Calculated properties

Formula	Space group	Theory	Result
K2Zn2STe2	C2/m	PET-OMAD-S (machine-learned potential)	G_VRH 12.24 GPa; VRH Young's modulus 31.69 GPa; highest Gamma-point phonon wavenumber of the calculated cell 353.7 cm⁻¹; VRH Poisson's ratio 0.294; longitudinal sound speed in the polycrystalline material 3.217 km s⁻¹; polycrystalline transverse sound velocity 1.736 km s⁻¹
Ir₅Nb	Cmmm	MACE-MPA-0 (machine-learned potential)	G_VRH 189.3 GPa; VRH Young's modulus 483.3 GPa; VRH Poisson's ratio 0.276; longitudinal sound speed in the polycrystalline material 5.612 km s⁻¹; polycrystalline transverse sound velocity 3.120 km s⁻¹; θD from the mean sound velocity 419.5 K
SnSi₄O₉	C2	MACE-MPA-0 (machine-learned potential)	G_VRH 55.05 GPa; VRH Young's modulus 141.6 GPa; VRH Poisson's ratio 0.286; longitudinal sound speed in the polycrystalline material 6.887 km s⁻¹; polycrystalline transverse sound velocity 3.769 km s⁻¹; θD from the mean sound velocity 554.6 K
PdNiO₂	I4₁22	PET-OMAD-S (machine-learned potential)	G_VRH 44.41 GPa; VRH Young's modulus 123.2 GPa; highest Gamma-point phonon wavenumber of the calculated cell 633.7 cm⁻¹; mixing energy relative to PdO and NiO in the P42/mmc structure 25.16 meV per atom; VRH Poisson's ratio 0.388; longitudinal sound speed in the polycrystalline material 5.685 km s⁻¹
LiK₅O₂Po	P4/mmm	PET-MAD-S 1.6 (machine-learned potential)	G_VRH 11.48 GPa; VRH Young's modulus 29.41 GPa; elastic tensor component C11 44.97 GPa; elastic tensor component C12 9.08 GPa; elastic tensor component C13 14.62 GPa; elastic tensor component C33 35.36 GPa
BiAgLi₂Cl₆	R3	PET-MAD-S 1.6+D3(BJ) (machine-learned potential)	G_VRH 11.19 GPa; VRH Young's modulus 29.65 GPa; elastic tensor component C11 47.76 GPa; elastic tensor component C12 25.10 GPa; elastic tensor component C13 18.76 GPa; elastic tensor component C33 37.48 GPa
Al₆PtCuRu₄	C2/m	MACE-MPA-0 (machine-learned potential)	G_VRH 112.0 GPa; VRH Young's modulus 282.9 GPa; highest Gamma-point phonon wavenumber of the calculated cell 351.8 cm⁻¹; mixing energy relative to Ru₂PtAl₃ and Ru₂CuAl₃ in the Cmmm structure -2.402 meV per atom; VRH Poisson's ratio 0.263; longitudinal sound speed in the polycrystalline material 6.431 km s⁻¹
SnMg₂SiO₆	C2/m	PET-OMAD-S (machine-learned potential)	G_VRH 56.08 GPa; VRH Young's modulus 151.3 GPa; highest Gamma-point phonon wavenumber of the calculated cell 729.5 cm⁻¹; VRH Poisson's ratio 0.349; longitudinal sound speed in the polycrystalline material 6.905 km s⁻¹; polycrystalline transverse sound velocity 3.325 km s⁻¹